First-principles data

Formula & Symmetry & System & Method & Result \\
\hline
KRb5Ag2Br4 & C2/m, monoclinic & -1.5% [100] uniaxial strain & DFT-HSE06 & cell parameter a 8.511 angstrom; lattice parameter b 15.16 angstrom; cell parameter along the c axis 8.686 angstrom; density ρ 3.156 g/cm³; mean nearest-neighbor separation 3.462 angstrom; shortest Rb–X distance (X in the first shell) 3.449 angstrom \\
Ti2FeIr2CoAl2 & P-4m2, tetragonal & - & DFT-PBEsol & cell parameter a 4.196 angstrom; cell parameter along the c axis 5.940 angstrom; density ρ 10.31 g/cm³; mean nearest-neighbor separation 2.566 angstrom \\